Calculated properties

crystal, space group, case, method, remark, result
A15 Nb₃Ge, "Pm3̄n, cubic", "Fe incorporated on the Nb sublattice, substitution level 1/24", r2SCAN, -, lattice parameter along the a axis 5.120 angstrom; average bond length at the dopant site (14 nearest neighbors) 2.949 angstrom; relative variation of the volume per atom -1.536 %
ZrCo₅, "F4̄3m, cubic", "neutral vacant Zr site, periodic cell with 24 atoms", PBEsol+DMFT, -, largest long-lived d-shell local moment in the paramagnetic state 1.551 μ_B; largest instantaneous d-shell moment m_inst 1.865 μ_B
La₂ScTiO₆, "P2₁/c, monoclinic", "(010) face, film thickness 8.5 Å", HSE06, -, electron affinity (EA) 1.74 eV
Ga₃VO₇, "R3m, rhombohedral", "Ge incorporated on the Ga sublattice, substitution level 1/9", r2SCAN, -, substitution energy E_sub 1.85 eV
Pd₃Ag₂Al, "C2/m, monoclinic", -, r2SCAN, -, lattice parameter along the a axis 4.199 angstrom; unit-cell edge length b 12.56 angstrom; lattice parameter c 7.007 angstrom
CdZnTe₂, "R3m, rhombohedral", "Bi incorporated on the Cd sublattice, substitution level 1/7", HSE06, -, computed maximum gap around the Fermi energy 1.569 eV; computed energy gap between occupied and unoccupied states 0.000 eV
ZnTe, P6422, "As substituting for Zn, 1 in 12", HSE06, -, substitution energy E_sub 2.44 eV
Ag₂CdSiS₃Te, "Cm, monoclinic", "(010) face, film thickness 11.8 Å", PBEsol, -, surface energy per unit area 0.35 J m-2
TlCuMnSe2, I-4m2, "neutral Se vacancy, 25-atom cell", optB88-vdW, "not the ground state; doubtful: the moment doesn't fit the electron count, so bands are partly filled on this k-mesh", total spin moment per cell 24.1 μ_B; maximum local spin moment 4.265 μ_B
Ir₂CoZn, "I4̄m2, tetragonal", "(100) face, film thickness 7.4 Å", HSE12s, -, computed VBM–CBM gap 0.00 eV
BiAs2S4, P1, "Ge substituting for Bi (site 1 of 2), 1 in 4", r2SCAN, -, lattice parameter along the a axis 6.854 angstrom; unit-cell edge length b 7.597 angstrom; lattice parameter c 8.341 angstrom; average bond length at the dopant site (6 nearest neighbors) 2.666 angstrom; relative variation of the volume per atom 0.129 %
Hf3UN4, Pm-3m, -, MACE-MPA-0 (machine-learned potential), -, B0 251 GPa
HgIn₂PbCl₄, "C2/m, monoclinic", -, PET-OMat-S+D3(BJ) (machine-learned potential), -, modulus of rigidity (Hill average) 7.94 GPa; Hill-averaged Young's modulus 20.93 GPa; Hill-averaged Poisson ratio 0.318; longitudinal sound speed in the polycrystalline material 2.329 km/s; polycrystalline transverse sound velocity 1.202 km/s; elastic-constant Debye temperature TD 129.8 K
PdTl2F6, P-3m1, -, r2SCAN, -, E_form -1.81 eV atom⁻¹
Cd₂HgSeTe₂, "Cmc2₁, orthorhombic", "(010) face, film thickness 11.7 Å", PBEsol+D3, -, computed Eg (direct) 1.071 eV
Ca₄La, "R3̄m, rhombohedral", -, r2SCAN, -, cell volume per atom 41.9 Å³ per atom